Calculated properties

Within RPBE//r2SCAN+rVV10, the reaction SiH4(g) + H* → SiH3* + H2(g) (exchange with a surface group; the molecule's Si atom gives one of its own H atoms to the leaving group, and takes the surface's) at a surface Si atom on (2×1) phase of H-covered Si(001) (lateral cell area of 2.36 nm²) (remark: not checked against measurements) is found to have an activation barrier relative to the adsorbed state of 2.20 eV, a ΔE‡ measured from the infinitely separated reactants of 2.38 eV, a reverse barrier from the adsorbed products of 2.30 eV and a ΔE‡_overall, largest rise from any state to a subsequent one, desorption step included of 2.38 eV. The reaction O-H* + SiH4 → O-SiH3* + H2 on methylated amorphous SiO2 (a model of SiOCH), with 2.8 Si-CH3 and 1.4 OH per nm² (1.45 nm² cell) was studied in ωB97M-V//r2SCAN+rVV10 (remark: r2SCAN+rVV10 missed its lab check on barriers; one patch of a glass that a learned potential made; the slab may have a lower form), where its activation energy from the adsorbed state equals 1.78 eV and its transition-state level, with the zero of energy at the separated reactants equals 1.46 eV. The reaction H* + H* → H2(g) (recombinative desorption) at neighbouring atoms of two dimers in one row (Ge-H and Ge-H) on (2×1) phase of H-covered Si(001) (lateral cell area of 2.36 nm²) was studied in rev-vdW-DF2//r2SCAN+rVV10 (remark: r2SCAN+rVV10 missed its lab check on barriers), where its barrier height equals 1.37 eV, its reverse barrier from the adsorbed products equals -0.09 eV and its ΔE‡_overall, largest rise from any state to a subsequent one, desorption step included equals 1.54 eV. Within HSE06-D3(BJ)//r2SCAN+rVV10, the reaction N-MoF5* + NH3 → N-MoF4(NH2)* + HF (co-reactant's ligand exchange; following N-H* + MoF6 → N-MoF5* + HF; the grafted Mo is bonded to one N of the surface; one surface proton has also moved) on (0001) surface of β-Si₃N₄ covered by 6.0 NH₂ and 6.0 NH per nm² (lateral cell area of 1.50 nm²) (remark: r2SCAN+rVV10 missed its lab check on barriers; the saddle may be that of another motion) is found to have an activation barrier relative to the adsorbed state of 0.68 eV, a ΔE‡ measured from the infinitely separated reactants of 0.20 eV, a reverse barrier from the adsorbed products of 0.20 eV and a ΔE‡_overall, largest rise from any state to a subsequent one, desorption step included of 0.99 eV.